DFT results

Task: estimate the r2SCAN+rVV10 result for BiCu(CO3)2 [Pna21].
Answer: net magnetization 0.0 μB/atom

Q: What does r2SCAN give for Al₂HfN₃ [P3m1]?
A: The net magnetization is 0.0 μB/atom.

Q: What does r2SCAN give for Sr₃GaO₂ [I4mm]?
A: The density ρ is 4.77 g/cm3, the decomposition energy (negative if stable) is 74 meV atom⁻¹, the atomisation energy per atom is 4.39 eV atom⁻¹ and the total DOS at the Fermi energy is 0.18 per eV per atom.

Task: estimate the r2SCAN result for In₂MoO₆ [P2₁/c] (spin-restricted).
Answer: volume 14 Å^3/atom

Task: estimate the r2SCAN+rVV10 result for Tl₂SiTeO₆ [P-31c].
Answer: formation enthalpy -1.6 eV atom⁻¹

Task: estimate the r2SCAN+rVV10 result for Al₂Sn₃N₄ [R3m].
Answer: net magnetization 0.0 μB/atom

Task: estimate the r2SCAN+U result for CaMnAl2O6 [P3112].
Answer: density ρ 3.57 g/cm3 and decomposition energy (negative if stable) 10 meV atom⁻¹

Task: estimate the r2SCAN result for V4BeB4 [I4/mmm].
Answer: shear modulus μ 205 GPa and elastic modulus 484 GPa

Q: What does r2SCAN give for cubic perovskite potassium tantalate (along: 1 0 0)?
A: The ideal tensile strength along ⟨100⟩ is 33.7 GPa and the tensile strain at maximum stress is 24 %.

Q: What does r2SCAN give for ScAlTiO5 [Cc]?
A: The density ρ is 4.02 g/cm3, the decomposition energy (negative if stable) is 41 meV atom⁻¹ and the atomisation energy per atom is 6.76 eV atom⁻¹.

Q: What does vdW-DF3-opt2 give for LiSr₂BiTe [P4/nmm]?
A: The density ρ is 5.38 g/cm3.

Task: estimate the r2SCAN result for Ga₂WN₄ [Pmn2₁].
Answer: calculated VBM–CBM gap 2.5 eV

Q: What does PBEsol give for CaNiPd₂ [P4/mmm]?
A: The shear modulus μ is 45 GPa and the elastic modulus is 118 GPa.

Q: What does r2SCAN+U give for Mn3Fe9O16 [P2]?
A: The net magnetization is 0.7 μB/atom.

Q: What does r2SCAN give for CoPd₇Se₈ [P-4]?
A: The maximum atomic magnetic moment μ_max is 1.26 μB, the μ_0M is 0.00 T, the absolute spin polarisation at the Fermi level is 0.00 % and the energy gain of the FM state over the most stable alternative spin configuration is -5 meV per magnetic atom.

Task: estimate the r2SCAN result for Ga₃N₂ [P3m1].
Answer: volume 13 Å^3/atom

Q: What does r2SCAN give for CrTcO4 [I41md]?
A: The maximum atomic magnetic moment μ_max is 2.20 μB, the μ_0M is 0.00 T and the energy gain of the FM state over the most stable alternative spin configuration is -39 meV per magnetic atom.

Q: What does r2SCAN give for LiMg7Fe6Te14 [P-3]?
A: The volume is 25 Å^3/atom.

Task: estimate the r2SCAN result for PdAu2 [Immm].
Answer: shear modulus μ 35 GPa and elastic modulus 99 GPa

Q: What does HSE06+D3 give for cadmium telluride [Pbca]?
A: The calculated minimum direct energy gap is 1.76 eV, the bandgap calculated with spin–orbit coupling (SOC) is 1.47 eV, the density ρ is 5.92 g/cm3 and the decomposition energy (negative if stable) is 39 meV atom⁻¹.
In experiments on CdTe (F-43m), the density is 5.86 g/cm³ (300 K). In experiments on CdTe (zincblende, F-43m), the band gap is 1.49 eV (298 K, direct) and the band gap is 1.43 eV (298 K).

Task: estimate the r2SCAN result for SrY₂BiSe₆ [P1].
Answer: formation enthalpy -1.7 eV atom⁻¹

Q: What does r2SCAN give for Pd2AgZn3 [P4/mmm] (no spin)?
A: The density ρ is 9.86 g/cm3, the atomisation energy per atom is 2.98 eV atom⁻¹ and the total DOS at the Fermi energy is 0.269 per eV per atom.

Q: What does HSE06+D3 give for Cu₂NiWS₅ [P2₁/m]?
A: The density ρ is 6.26 g/cm3.

Q: What does r2SCAN+rVV10 give for GaSiBO₅ [P2₁/c]?
A: The volume is 11 Å^3/atom.